Calculated properties

formula & space group & system & method & density of states within about 0.2 eV of the Fermi level [states/eV per atom] \\
\hline
HfN & P6$_3$/mmc & -0.8% uniaxial strain along [0001] & PBEsol & 0.256 \\